First-principles data

Formula; Space group; Case; Theory; Calculated band gap [eV]
SnGeSe2; Pmn21; -; GW (G₀W₀@PBEsol); 0.79
CdNiLa; P-62m; on the lattice of LaNiIn; PBEsol; 0.00